First-principles data

compound  case  method  remark  result
monoclinic Ga2O3  Al substituting for Ga next to a missing O atom, CN(Ga site) = 6 O at 2.00 Å on average, CN(O site) = 3 Ga at 1.87 Å on average, total moment 1 μ_B in the +1 charge state and 0 μ_B in the 0 charge state, using the metastable structure of the +1 charge state  HISS  one charge is never the lowest (negative U); the pair isn't bound at some charges; this method missed its lab check  (+/0) donor level above the valence band 2.71 eV; (+/0) donor level below the conduction band 2.68 eV
β-MoSi2  Pt at an interstitial site  r2SCAN  -  nearest-neighbour distance dNN of Pt (neighbour: Si), charge 0 2.18 angstrom
CH2CH2OH on Mo(110) precovered with 1.7 ethylbenzene molecules per nm²  1.75 nm² cell, PhEt: ethylbenzene  rev-vdW-DF2  the search may have missed a lower arrangement of the layer  O-H bond length of the adsorbed species 0.98 angstrom
amorphous In-Ga-Zn-O (In:Ga:Zn = 1:1:4)  H on metal at an O vacancy holding one H (charge -1; with two electrons trapped on metals)  LAK on r2SCAN geometries  such values missed their lab check, which had only other elements; a learned potential made the glass; most sites may ionize in a larger cell; some sites include a lasting rearrangement of the glass; most sites are probably less stable than at charge +1  magnitude of the ²H NQCC C_Q, 22-site average 0.062 MHz; min. absolute ²H QCC (C_Q, 22 sites) 0.033 MHz; largest absolute ²H quadrupole coupling constant C_Q among 22 sites 0.085 MHz; variability (1 SD) in the magnitude of the ²H QCC (C_Q) across 22 sites 0.015 MHz; mean abs(C_Q) of ²H over 5 sites coordinated by 1 Ga and 1 Zn 0.067 MHz; mean abs(C_Q) of ²H over 3 sites coordinated by 1 In and 1 Zn 0.054 MHz
supported Mo_2 cluster on (2×1) Si(100) with a non-alternating OH/H termination (one of each per dimer, OH on one side of the row only)  minimum-energy geometry found, adsorbate–surface reaction allowed  r2SCAN+rVV10  may include a change of the surface itself; an atom lies within the surface; the lowest form lies wholly beneath the top layer; it reacts with the surface, and a lower structure may well be missing  minimum Mo-Mo interatomic distance in the cluster 3.22 angstrom; minimum distance to surface Si atoms 2.38 angstrom; total Hirshfeld spin moment of the cluster 0.0 μ_B; adhesion energy of the cluster to the support, without cluster relaxation energy (positive = attractive) 6.76 eV
the reaction RuCp2* → Ru(Cp)* + (Cp)* on Al-terminated RuAl(100) precovered with 2.5 (Cp) per nm²  1.61 nm² cell  harmonic transition-state theory on r2SCAN+rVV10//rev-vdW-DF2  the same calculation in rev-vdW-DF2 missed its lab check on clean surfaces' barriers; only an estimate, as no saddle converged; may be too fast, as any rise to the separated fragments isn't counted  log10 of the forward rate coefficient in s⁻¹ at 200 °C -19.1; log10 of the forward rate coefficient in s⁻¹ at 300 °C -13.7; log10 of the forward rate coefficient in s⁻¹ at 400 °C -9.9; log10 γ (reaction probability per gas-phase collision with the surface, no blocking by the layer, 300 °C) -24.1
interstitial H near the interface of amorphous Al2O3 on SnO(001)  0.0 Å into SnO off interface 1, relaxed to 1 O bond(s) at charge +1 and to 1 Sn bond(s) at charge -1  HSE06+D3(BJ)  one site in one model  net spin magnetic moment in charge state -1 0.00 μ_B; shortest bond distance from the H atom, to a neighbouring Sn, charge state -1 1.853 angstrom; partial charge of the hydrogen atom from intrinsic atomic orbitals, charge state -1 -0.23 e
cubic GaAs  Se substituting for As next to a missing As atom, in the lowest-lying minimum on its diffusion path  r2SCAN  the pair may not be bound; a rival form or path lies close; this method missed its lab check  charge-state +2 relaxation volume, Fermi level pinned to the valence band edge -1.4 Å3; V_rel (q = +2, EF = CBM) 34.1 Å3